DFT results

ωB97M-V//r²SCAN+rVV10 run on sixfold-coordinated site on ScF3(100), reaction Sc(Me2amd)* + F* + H(Me2amd)(g) → Sc(Me2amd)2* + HF(g) (Me2amd = N,N'-dimethylacetamidinate) at a top Sc atom (originally bonded to 6 F), cell area 1.62 nm² (remark: not checked against measurements; a state may be metastable) finished: reaction energy of the ligand's uptake = 0.76 eV
ωB97M-V//r²SCAN+rVV10 run on 6-coordinate surface site on α-AlF3(01-12), reaction Al(dmae)2* + F* + Hdmae(g) → Al(dmae)3* + HF(g) (dmae = 2-dimethylaminoethoxide) at a top Al atom (originally bonded to 6 F), cell area 1.92 nm² (remark: not checked against measurements; a state may be metastable; crowded by its periodic images) finished: reaction energy of the ligand's uptake = 0.15 eV
r²SCAN+rVV10 run on β-ZrF4(100) with one added ZrF4 unit, reaction Zr(OCH3)2* + F* + CH3OH(g) → Zr(OCH3)3* + HF(g) at the added Zr atom (originally bonded to 6 F), 1.54 nm² cell (remark: not checked against measurements) finished: reaction energy of the ligand's uptake = 0.09 eV
rev-vdW-DF2//r²SCAN+rVV10 run on NiF2(110), reaction Ni* + F* + Zn(C2H5)2(g) → Ni(C2H5)* + ZnF(C2H5)(g) at a top Ni atom (originally bonded to 5 F), 1.20 nm² cell (remark: not checked against measurements) finished: reaction energy of the ligand's uptake = 0.12 eV